[DD-PBE0 on HSE06 geometries] beta-gallium sesquioxide, Ga-site vacancy (V_Ga), charge 0, spin 1/2, on the Ga site with 4 O at a mean 1.84 Å, about C1 symmetry, nucleus: Ga with 6 O at 1.92 to 2.20 Å, 2.2 Å from the atom with the most spin (remark: this charge is never the stable one; the isotropic part lacks core polarization): A_iso(⁶⁹Ga) = -17.8 MHz, dipolar hyperfine coupling T(⁶⁹Ga) (A∥ = A_iso + 2T) = 0.65 MHz
[harmonic transition-state theory on optB88-vdW//rev-vdW-DF2] surface reaction Zn(N(CH₃)₂)_ad → Zn_ad + N(CH₃)₂_ad on the (110) facet of Mo (remark: the same calculation in rev-vdW-DF2 missed its lab check on barriers; the saddle has no imaginary mode on a rigid slab; the barrier may be too low, as DFT didn't follow the whole path): log₁₀ of the forward rate constant kf (s⁻¹) at 200 °C = 13.0, log₁₀ of the forward rate constant kf (s⁻¹) at 300 °C = 13.0, log₁₀ of the forward rate constant kf (s⁻¹) at 400 °C = 13.1, log10 of the reverse rate constant in s⁻¹ at 300 °C, per site at unit coverages = 8.1
[r2SCAN+rVV10 on rescaled r2SCAN geometries] copper [Fm3̄m], Ar bound to a monovacancy, 1 bar Ar, equilibrium vacancies, compound phases excluded (remark: not checked against measurements): log10 of the equilibrium concentration of dissolved Ar in atoms per host atom at 100 °C = -88.1, log10 of the equilibrium concentration of dissolved Ar in atoms per host atom at 400 °C = -51.7, log10 of the equilibrium concentration of dissolved Ar in atoms per host atom at 800 °C = -34.7
[PBE0-D3(BJ)] gas-phase reaction S(NH2)2 → S(NH2) + NH2 (remark: not checked against measurements): bond dissociation enthalpy at 298 K = 247.7 kJ/mol, reaction entropy ΔSr (298 K, 1 bar) = 168 J/(mol K)
[RPBE//rev-vdW-DF2] Al(CH₃)₂* + RhCl(CO)₂* → Al(CH₃)₂Cl* + Rh(CO)₂* on Rh(111): ΔE‡ from the separately adsorbed reactants = 0.29 eV
[r2SCAN-D4//ωB97X-D3(BJ)] gas-phase dissociative ionization e⁻ + Rh(EtCp)(cod) → Rh(cod)⁺ + EtCp + 2 e⁻, cod: 1,5-cyclooctadiene (remark: not checked against measurements): thermochemical reaction threshold ΔE(0 K) = 9.78 eV
[r2SCAN+rVV10] substrate-free MoS₂ monolayer with sulfur vacancies on 1/16 of its top-face S sites and adsorbed F₂, coverage 0.72 per nm², reacted: split into 2 × F (on Mo), 1 F-F bond opened: shortest F_ads–Mo_surf bond distance = 2.01 Å
[RPBE ΔSCF on r2SCAN+rVV10 geometries] bare RuAl(110), surface Al atom (bonded to 6 Ru and Al, and to F of the adsorbate; 0.1 Å above the adsorbate-free surface's top heavy atom) beside reacted WF6 (split into F4W (on Al and Ru) and 2 × F (on Al and Ru)), coverage 1.00 per nm² (remark: its lab check passed, but had no case like this; other products may be lower): XPS chemical shift of Al 2p3/2 from the substrate component = 0.80 eV